YPd6Sb (P4/mmm), +1.2% uniaxial strain along [001]
functional: r²SCAN
calculated band-gap energy: 0.0 eV

LiZn2ScO4 (Ama2)
functional: GW (G0W0 from HSE06)
calculated band-gap energy: 5.0 eV